amorphous InGaZnO4 (cooled at 3 K/ps), O atom (bonded to 1 In, 1 Ga and 2 Zn; 3.29 Å from the defect) at an O vacancy with one H 3.7 Å away (charge -1; as H on metal; the missing O was bonded to 1 In, 1 Ga and 2 Zn; the metals nearest to the vacant site are Ga at 1.2 Å, Ga at 1.7 Å, Ga at 2.8 Å, Zn at 3.0 Å and In at 3.3 Å) by DFT (r2SCAN) (remark: not checked against measurements; a learned potential made the glass; it may ionize in a larger cell; metals trap two of the electrons, and in HSE06 such forms are almost never as stable as charge +1; without the cell's charged background, about 0.2 eV higher per unit of positive charge; with the core hole its sign may differ) → ΔE_B(O 1s, initial state) with respect to the pristine-film O average 0.10 eV, initial-state contribution to the O 1s binding energy shift, referenced to the same atom with no defect present -0.21 eV
amorphous indium gallium zinc oxide with an atomic ratio of In:Ga:Zn = 3:1:1, O atom (bonded to 4 In; 3.26 Å from the defect) at interstitial H (charge +1; as a hydroxyl; nearest metals In at 2.6 Å, Ga at 2.7 Å, In at 2.7 Å, In at 2.9 Å and In at 3.0 Å) by DFT (r2SCAN) (remark: not checked against measurements; a learned potential made the glass; without the cell's charged background, about 0.2 eV higher per unit of positive charge; with the core hole its sign may differ) → ΔE_B(O 1s, initial state) with respect to the pristine-film O average 0.43 eV, initial-state contribution to the O 1s binding energy shift, referenced to the same atom with no defect present 0.32 eV
amorphous In-Zn-O with In:Zn = 1:3, O atom (bonded to 4 Zn; 4.00 Å from the defect) at an O vacancy (charge +2; the missing O was bonded to 4 Zn; nearest metals Zn at 1.5 Å, Zn at 1.9 Å, Zn at 2.8 Å, Zn at 2.9 Å and Zn at 3.0 Å) by DFT (r2SCAN) (remark: not checked against measurements; a learned potential made the glass; includes a lasting rearrangement of the glass; without the cell's charged background, about 0.2 eV higher per unit of positive charge; with the core hole its sign may differ) → ΔE_B(O 1s, initial state) with respect to the pristine-film O average 0.07 eV, initial-state contribution to the O 1s binding energy shift, referenced to the same atom with no defect present 0.34 eV
amorphous In-Ga-O with In:Ga = 1:5, O atom (bonded to 1 In and 2 Ga; 3.12 Å from the defect) (the higher in shift of 2 such) at interstitial H (charge -1; as a hydroxyl; nearest metals Ga at 2.4 Å, In at 2.6 Å, Ga at 2.7 Å, Ga at 2.9 Å and Ga at 2.9 Å) by DFT (r2SCAN) (remark: not checked against measurements; a learned potential made the glass; metals trap two of the electrons, and in HSE06 such forms are almost never as stable as charge +1; without the cell's charged background, about 0.2 eV higher per unit of positive charge; with the core hole its sign may differ) → ΔE_B(O 1s, initial state) with respect to the pristine-film O average -0.05 eV, initial-state contribution to the O 1s binding energy shift, referenced to the same atom with no defect present 0.30 eV
amorphous In-Ga-Zn oxide (In:Ga:Zn = 4:1:1), O atom (bonded to 2 In and 1 Zn; 3.07 Å from the defect) at an O vacancy with one H 3.7 Å away (charge -1; as H on metal; the missing O was bonded to 4 In; the metals nearest to the vacant site are Ga at 1.7 Å, In at 1.7 Å, In at 1.8 Å, In at 3.2 Å and Zn at 3.6 Å) by DFT (r2SCAN) (remark: not checked against measurements; a learned potential made the glass; it may ionize in a larger cell; metals trap two of the electrons, and in HSE06 such forms are almost never as stable as charge +1; without the cell's charged background, about 0.2 eV higher per unit of positive charge; with the core hole its sign may differ) → ΔE_B(O 1s, initial state) with respect to the pristine-film O average -0.51 eV, initial-state contribution to the O 1s binding energy shift, referenced to the same atom with no defect present -0.15 eV
amorphous In-Zn oxide (In:Zn = 5:1), O atom (bonded to 4 In; 3.94 Å from the defect) at interstitial H (charge +1; as a hydroxyl; nearest metals In at 2.5 Å, In at 2.6 Å, In at 2.7 Å, In at 2.8 Å and Zn at 2.9 Å) by DFT (r2SCAN) (remark: not checked against measurements; a learned potential made the glass; without the cell's charged background, about 0.2 eV higher per unit of positive charge; with the core hole its sign may differ) → ΔE_B(O 1s, initial state) with respect to the pristine-film O average 0.35 eV, initial-state contribution to the O 1s binding energy shift, referenced to the same atom with no defect present 0.14 eV
amorphous In-Ga-Zn oxide (In:Ga:Zn = 3:2:1), O atom (bonded to 3 In and 1 Zn; 3.84 Å from the defect) at an O vacancy holding one H (charge +1; as H on metal; the missing O was bonded to 2 In, 1 Ga and 1 Zn; nearest metals In at 2.0 Å, In at 2.1 Å, Ga at 2.7 Å, Zn at 2.9 Å and Zn at 3.0 Å) by DFT (r2SCAN) (remark: not checked against measurements; a learned potential made the glass; without the cell's charged background, about 0.2 eV higher per unit of positive charge; with the core hole its sign may differ) → ΔE_B(O 1s, initial state) with respect to the pristine-film O average -0.77 eV, initial-state contribution to the O 1s binding energy shift, referenced to the same atom with no defect present -0.21 eV
amorphous Ga-Zn-O with Ga:Zn = 1:5, O atom (bonded to 4 Zn; 3.17 Å from the defect) at an O vacancy (charge 0; the missing O was bonded to 1 Ga and 3 Zn; nearest metals Zn at 1.4 Å, Zn at 1.8 Å, Zn at 1.9 Å, Ga at 3.0 Å and Zn at 3.4 Å) by DFT (r2SCAN) (remark: not checked against measurements; a learned potential made the glass; includes a lasting rearrangement of the glass; with the core hole its sign may differ) → ΔE_B(O 1s, initial state) with respect to the pristine-film O average -0.04 eV, initial-state contribution to the O 1s binding energy shift, referenced to the same atom with no defect present -0.07 eV
amorphous In-Ga-O with In:Ga = 1:2, O atom (bonded to 1 In and 2 Ga; 3.60 Å from the defect) at interstitial H (charge -1; as a hydroxyl; nearest metals Ga at 2.3 Å, Ga at 2.5 Å, In at 2.5 Å, Ga at 2.9 Å and In at 3.0 Å) by DFT (r2SCAN) (remark: not checked against measurements; a learned potential made the glass; metals trap two of the electrons, and in HSE06 such forms are almost never as stable as charge +1; includes a lasting rearrangement of the glass; without the cell's charged background, about 0.2 eV higher per unit of positive charge; with the core hole its sign may differ) → ΔE_B(O 1s, initial state) with respect to the pristine-film O average 0.22 eV, initial-state contribution to the O 1s binding energy shift, referenced to the same atom with no defect present -0.10 eV
amorphous indium gallium zinc oxide with an atomic ratio of In:Ga:Zn = 1:2:1, O atom (bonded to 2 In, 1 Ga and 1 Zn; 3.85 Å from the defect) at interstitial H (charge -1; as a hydroxyl; nearest metals Ga at 2.5 Å, Ga at 2.5 Å, Ga at 2.8 Å, In at 2.8 Å and In at 3.0 Å) by DFT (r2SCAN) (remark: not checked against measurements; a learned potential made the glass; it may ionize in a larger cell; metals trap two of the electrons, and in HSE06 such forms are almost never as stable as charge +1; includes a lasting rearrangement of the glass; without the cell's charged background, about 0.2 eV higher per unit of positive charge; with the core hole its sign may differ) → ΔE_B(O 1s, initial state) with respect to the pristine-film O average 0.17 eV, initial-state contribution to the O 1s binding energy shift, referenced to the same atom with no defect present 0.06 eV
amorphous In-Ga-Zn oxide (In:Ga:Zn = 2:1:3), O atom (bonded to 2 In and 2 Ga; 2.36 Å from the defect) at interstitial H (charge -1; as a hydroxyl; nearest metals Zn at 2.3 Å, Zn at 2.4 Å, Ga at 2.7 Å, Zn at 2.9 Å and Ga at 3.0 Å) by DFT (r2SCAN) (remark: not checked against measurements; a learned potential made the glass; it may ionize in a larger cell; metals trap two of the electrons, and in HSE06 such forms are almost never as stable as charge +1; without the cell's charged background, about 0.2 eV higher per unit of positive charge; with the core hole its sign may differ) → ΔE_B(O 1s, initial state) with respect to the pristine-film O average 0.64 eV, initial-state contribution to the O 1s binding energy shift, referenced to the same atom with no defect present -0.02 eV
amorphous Ga-Zn-O with Ga:Zn = 1:2, O atom (neighbours Zn at 1.88 Å (which has 4 O), Zn at 1.98 Å (2 O), Zn at 2.01 Å (4 O), Zn at 2.12 Å (4 O); 3.12 Å from the defect) at an O vacancy with one H 2.6 Å away (charge -1; as H on metal; the missing O was bonded to 4 Zn; the metals nearest to the vacant site are Zn at 1.5 Å, Zn at 1.6 Å, Zn at 1.8 Å, Zn at 2.1 Å and Zn at 3.5 Å) by DFT (r2SCAN) (remark: not checked against measurements; a learned potential made the glass; metals trap two of the electrons, and in HSE06 such forms are almost never as stable as charge +1; without the cell's charged background, about 0.2 eV higher per unit of positive charge; with the core hole its sign may differ) → ΔE_B(O 1s, initial state) with respect to the pristine-film O average 0.40 eV, initial-state contribution to the O 1s binding energy shift, referenced to the same atom with no defect present -0.42 eV
amorphous In-Zn oxide (In:Zn = 1:2), O atom (bonded to 3 In and 1 Zn; 3.46 Å from the defect) at an O vacancy holding one H (charge -1; as H on metal; the missing O was bonded to 2 In and 2 Zn; nearest metals Zn at 1.9 Å, In at 2.1 Å, Zn at 2.4 Å, In at 2.5 Å and Zn at 2.9 Å) by DFT (r2SCAN) (remark: not checked against measurements; a learned potential made the glass; it may ionize in a larger cell; metals trap two of the electrons, and in HSE06 such forms are almost never as stable as charge +1; includes a lasting rearrangement of the glass; without the cell's charged background, about 0.2 eV higher per unit of positive charge; with the core hole its sign may differ) → ΔE_B(O 1s, initial state) with respect to the pristine-film O average -0.04 eV, initial-state contribution to the O 1s binding energy shift, referenced to the same atom with no defect present 0.06 eV
amorphous indium gallium zinc oxide with an atomic ratio of In:Ga:Zn = 1:3:6, O atom (bonded to 1 In, 2 Ga and 1 Zn; 2.83 Å from the defect) at an O vacancy (charge +2; the missing O was bonded to 1 Ga and 3 Zn; nearest metals Zn at 1.7 Å, Ga at 2.3 Å, Ga at 2.6 Å, Zn at 2.8 Å and Zn at 2.8 Å) by DFT (r2SCAN) (remark: not checked against measurements; a learned potential made the glass; includes a lasting rearrangement of the glass; without the cell's charged background, about 0.2 eV higher per unit of positive charge; with the core hole its sign may differ) → ΔE_B(O 1s, initial state) with respect to the pristine-film O average 0.06 eV, initial-state contribution to the O 1s binding energy shift, referenced to the same atom with no defect present -0.58 eV
amorphous In-Ga-O with In:Ga = 2:1, O atom (bonded to 3 In; 3.92 Å from the defect) at interstitial H (charge -1; as H on metal; nearest metals Ga at 1.7 Å, In at 1.9 Å, Ga at 3.0 Å, In at 3.2 Å and In at 3.4 Å) by DFT (r2SCAN) (remark: not checked against measurements; a learned potential made the glass; the structure isn't a minimum in HSE06; usually not the lowest form at this charge; without the cell's charged background, about 0.2 eV higher per unit of positive charge; with the core hole its sign may differ) → ΔE_B(O 1s, initial state) with respect to the pristine-film O average -0.32 eV, initial-state contribution to the O 1s binding energy shift, referenced to the same atom with no defect present -0.04 eV
amorphous Ga-Zn oxide (Ga:Zn = 1:1), O atom (bonded to 2 Ga and 1 Zn; 3.78 Å from the defect) at interstitial H (charge +1; as a hydroxyl; nearest metals Zn at 2.3 Å, Zn at 2.4 Å, Zn at 2.4 Å, Zn at 2.6 Å and Ga at 3.6 Å) by DFT (r2SCAN) (remark: not checked against measurements; a learned potential made the glass; without the cell's charged background, about 0.2 eV higher per unit of positive charge; with the core hole its sign may differ) → ΔE_B(O 1s, initial state) with respect to the pristine-film O average -0.50 eV, initial-state contribution to the O 1s binding energy shift, referenced to the same atom with no defect present -0.03 eV
Ga2O3 with an amorphous structure, O atom (of a hydroxyl; neighbours Ga at 1.89 Å (which has 4 O), Ga at 1.92 Å (4 O); H at 0.973 Å; 0.97 Å from the defect) at interstitial H (charge +1; as a hydroxyl; nearest metals Ga at 2.4 Å, Ga at 2.5 Å, Ga at 2.7 Å, Ga at 3.0 Å and Ga at 3.5 Å) by DFT (r2SCAN) (remark: not checked against measurements; a learned potential made the glass; includes a lasting rearrangement of the glass; without the cell's charged background, about 0.2 eV higher per unit of positive charge; with the core hole its sign may differ) → ΔE_B(O 1s, initial state) with respect to the pristine-film O average 0.89 eV, initial-state contribution to the O 1s binding energy shift, referenced to the same atom with no defect present 0.92 eV
amorphous In-Zn oxide (In:Zn = 1:1), O atom (bonded to 1 In and 3 Zn; 3.48 Å from the defect) at an O vacancy (charge +2; the missing O was bonded to 2 In and 2 Zn; nearest metals In at 2.4 Å, In at 2.7 Å, Zn at 2.7 Å, Zn at 2.7 Å and Zn at 2.7 Å) by DFT (r2SCAN) (remark: not checked against measurements; a learned potential made the glass; without the cell's charged background, about 0.2 eV higher per unit of positive charge; with the core hole its sign may differ) → ΔE_B(O 1s, initial state) with respect to the pristine-film O average 0.11 eV, initial-state contribution to the O 1s binding energy shift, referenced to the same atom with no defect present -0.17 eV
amorphous In-Zn-O with In:Zn = 1:5, O atom (bonded to 3 In and 1 Zn; 3.15 Å from the defect) at an O vacancy (charge +2; the missing O was bonded to 3 In and 1 Zn; nearest metals In at 2.3 Å, In at 2.4 Å, In at 2.7 Å, Zn at 2.8 Å and Zn at 3.2 Å) by DFT (r2SCAN) (remark: not checked against measurements; a learned potential made the glass; without the cell's charged background, about 0.2 eV higher per unit of positive charge; with the core hole its sign may differ) → ΔE_B(O 1s, initial state) with respect to the pristine-film O average 0.32 eV, initial-state contribution to the O 1s binding energy shift, referenced to the same atom with no defect present 0.20 eV
amorphous In-Ga-Zn oxide (In:Ga:Zn = 5:1:6), O atom (bonded to 1 In, 1 Ga and 1 Zn; 3.03 Å from the defect) at an O vacancy holding one H (charge +1; as H on metal; the missing O was bonded to 2 In and 2 Zn; nearest metals Zn at 2.0 Å, In at 2.1 Å, In at 2.1 Å, Ga at 3.7 Å and Ga at 3.7 Å) by DFT (r2SCAN) (remark: not checked against measurements; a learned potential made the glass; includes a lasting rearrangement of the glass; without the cell's charged background, about 0.2 eV higher per unit of positive charge; with the core hole its sign may differ) → ΔE_B(O 1s, initial state) with respect to the pristine-film O average 0.24 eV, initial-state contribution to the O 1s binding energy shift, referenced to the same atom with no defect present -0.03 eV
amorphous In-Ga-O with In:Ga = 1:1, O atom (bonded to 1 In and 2 Ga; 2.96 Å from the defect) at an O vacancy holding one H (charge -1; as H on metal; the missing O was bonded to 3 In and 1 Ga; nearest metals Ga at 1.9 Å, In at 2.4 Å, In at 2.6 Å, In at 2.7 Å and In at 3.1 Å) by DFT (r2SCAN) (remark: not checked against measurements; a learned potential made the glass; it may ionize in a larger cell; metals trap two of the electrons, and in HSE06 such forms are almost never as stable as charge +1; includes a lasting rearrangement of the glass; without the cell's charged background, about 0.2 eV higher per unit of positive charge; with the core hole its sign may differ) → ΔE_B(O 1s, initial state) with respect to the pristine-film O average -0.33 eV, initial-state contribution to the O 1s binding energy shift, referenced to the same atom with no defect present -0.07 eV
amorphous indium gallium zinc oxide with an atomic ratio of In:Ga:Zn = 1:4:1, O atom (bonded to 3 Ga; 2.80 Å from the defect) at an O vacancy holding one H (charge +1; as H on metal; the missing O was bonded to 3 Ga; nearest metals Ga at 1.8 Å, Ga at 2.0 Å, Ga at 2.5 Å, Ga at 3.4 Å and In at 3.6 Å) by DFT (r2SCAN) (remark: not checked against measurements; a learned potential made the glass; without the cell's charged background, about 0.2 eV higher per unit of positive charge; with the core hole its sign may differ) → ΔE_B(O 1s, initial state) with respect to the pristine-film O average 0.38 eV, initial-state contribution to the O 1s binding energy shift, referenced to the same atom with no defect present 0.20 eV
In2O3 with an amorphous structure, O atom (bonded to 3 In; 3.95 Å from the defect) at interstitial H (charge -1; as H on metal; nearest metals In at 1.9 Å, In at 2.0 Å, In at 2.8 Å, In at 3.0 Å and In at 3.3 Å) by DFT (r2SCAN) (remark: not checked against measurements; a learned potential made the glass; usually not the lowest form at this charge; without the cell's charged background, about 0.2 eV higher per unit of positive charge; with the core hole its sign may differ) → ΔE_B(O 1s, initial state) with respect to the pristine-film O average -0.52 eV, initial-state contribution to the O 1s binding energy shift, referenced to the same atom with no defect present -0.22 eV
amorphous In-Ga-O with In:Ga = 3:1, O atom (bonded to 4 In; 3.65 Å from the defect) at an O vacancy (charge +2; the missing O was bonded to 4 In; nearest metals In at 2.1 Å, In at 2.2 Å, In at 2.4 Å, In at 2.6 Å and In at 3.5 Å) by DFT (r2SCAN) (remark: not checked against measurements; a learned potential made the glass; the structure isn't a minimum in HSE06; without the cell's charged background, about 0.2 eV higher per unit of positive charge; with the core hole its sign may differ) → ΔE_B(O 1s, initial state) with respect to the pristine-film O average 0.37 eV, initial-state contribution to the O 1s binding energy shift, referenced to the same atom with no defect present -0.08 eV